DFT results

[rev-vdW-DF2] NH3(ads) → NH2(ads) + H(ads) on Mo(321) at a F precoverage of 10.8 nm⁻², 1.11 nm² surface supercell: d(N–H) at the transition state for the bond being cleaved = 1.38 Å, magnitude of the imaginary vibrational wavenumber at the saddle point, slab kept rigid = 1174 cm-1, transition-state net Bader charge of the adsorbate = -0.29 e, ZPE correction to the forward barrier = -0.17 eV
[rev-vdW-DF2] reaction Hf(N(CH3)2)Cp(NH)* → Hf(N(CH3)2)CpN* + H* on Hf/N-terminated HfN(100) (remark: the barrier may be too low, as DFT didn't follow the whole path): d(N–H) at the transition state for the bond being cleaved = 1.43 Å, magnitude of the imaginary vibrational wavenumber at the saddle point, slab kept rigid = 1431 cm-1, transition-state net Bader charge of the adsorbate = -0.93 e, ZPE correction to the forward barrier = -0.13 eV